Simulation summary

With r²SCAN+rVV10 with HSE06 band edges, we obtain for HfO2(011) [Pbca] grown on wurtzite-derived Zn2PN3(100), fit 2 a VBO (HfO2 − Zn2PN3) of -1.36 eV and a CBO (HfO2 − Zn2PN3) of 0.436 eV.